tetragonal YBi2O4Cl (#123) by DD-r2SCANH with spin-orbit coupling => difference between the lowest direct and fundamental band gaps (E_dir − Eg) in DD-r2SCANH 0.37 eV
SiB4O8 (I-4) by DD-r2SCANH => difference between the lowest direct and fundamental band gaps (E_dir − Eg) in DD-r2SCANH 0.29 eV
NaMoO2(BrO4) (P21212) by DD-r2SCANH with spin-orbit coupling => difference between the lowest direct and fundamental band gaps (E_dir − Eg) in DD-r2SCANH 0.10 eV
tetragonal HgZnBe2Te4 (#115) by DD-r2SCANH with spin-orbit coupling => difference between the lowest direct and fundamental band gaps (E_dir − Eg) in DD-r2SCANH 0.48 eV
tetragonal Zn2SeS (#115) by DD-r2SCANH with spin-orbit coupling => difference between the lowest direct and fundamental band gaps (E_dir − Eg) in DD-r2SCANH 0.00 eV
orthorhombic Zn2InPSe2 (#44) by DD-r2SCANH with spin-orbit coupling => difference between the lowest direct and fundamental band gaps (E_dir − Eg) in DD-r2SCANH 0.00 eV
smirnite (Bi2O2(TeO3)) by DD-r2SCANH with spin-orbit coupling => difference between the lowest direct and fundamental band gaps (E_dir − Eg) in DD-r2SCANH 0.00 eV
HfZrS6 (Pm) by DD-r2SCANH with spin-orbit coupling => difference between the lowest direct and fundamental band gaps (E_dir − Eg) in DD-r2SCANH 0.07 eV